Computed values

* alpha-quartz SiO2 (P3_221, no. 154), (B_Si + F_O) complex, charge -1, spin 1/2, about C1 symmetry, nucleus: O with 2 Si at 1.61 Å, 3.62 Å from the atom with the most spin: r2SCAN on HSE06 geometries (remark: this charge is never the stable one; in a test radical the isotropic part was over 25% off the all-electron value) Fermi contact hyperfine coupling a_iso of ¹⁷O -5.72 MHz, anisotropic ¹⁷O hyperfine coupling constant b (A∥ = a + 2b) -0.73 MHz
* monoclinic HfO2 (P2_1/c, no. 14), point defect Au_i, charge +2, spin 1/2, about Ci symmetry, nucleus: O with 3 Hf at 2.03 to 2.14 Å, 4.75 Å from the atom with the most spin, mean of 2 alike: r2SCAN on HSE06 geometries (remark: this charge is never the stable one; in a test radical the isotropic part was over 25% off the all-electron value) Fermi contact hyperfine coupling a_iso of ¹⁷O -3.33 MHz, anisotropic ¹⁷O hyperfine coupling constant b (A∥ = a + 2b) -1.43 MHz